First-principles data

Compound; Space group; System; Functional; Result
Eu2Zn7Al; P-4m2; -; SevenNet-0 (machine-learned potential); "elastic stiffness constant C44 17.33 GPa; ν (Hill average) 0.393; isotropic aggregate VP 3.188 km/s; transverse sound velocity vt of the polycrystalline aggregate 1.338 km/s; θD from elastic constants 166.9 K"
Al3NiAg2Mo2; P4mm; -; EAM (force field); "elastic stiffness constant C44 45.34 GPa; ν (Hill average) 0.349; isotropic aggregate VP 4.470 km/s; transverse sound velocity vt of the polycrystalline aggregate 2.154 km/s; θD from elastic constants 283.9 K"
TlSb2; P6/mmm; -; MACE-MPA-0 (machine-learned potential); "elastic stiffness constant C44 11.89 GPa; ν (Hill average) 0.408; isotropic aggregate VP 2.578 km/s; transverse sound velocity vt of the polycrystalline aggregate 1.015 km/s; θD from elastic constants 110.5 K"
Zn2HgCd2Te5; R3m; R3m order with 30% unlike pairs; Stillinger-Weber (force field); "elastic stiffness constant C44 15.40 GPa; Γ-point frequency of the computational cell's topmost phonon branch 266.3 1/cm; energy relative to the R3m ordering with 20% unlike pairs -0.056 meV/atom; ν (Hill average) 0.324; isotropic aggregate VP 3.396 km/s; transverse sound velocity vt of the polycrystalline aggregate 1.734 km/s"